First-principles data

Formula & Space group & Case & Functional & Average in-plane stress (tensile positive) [GPa] \\
\hline
SiO2 & C2/c & biaxial ε_∥ = -2.25%, (001) plane & CHGNet 0.3.0 (machine-learned potential) & -1.501 \\
In2AsSb & P-4m2 & +3% biaxial strain in the (001) plane, other dimensions held & GGA-PBEsol & 2.757 \\
Ba2SmCu3O7 & Pmmm & biaxial ε_∥ = +1.2%, (001) plane & MACE-MPA-0 (machine-learned potential) & 3.034 \\
HfNbO4 & Pmmn & (001) plane strained biaxially by +1.5%, remaining dimensions unchanged & GGA-PBE & 8.201 \\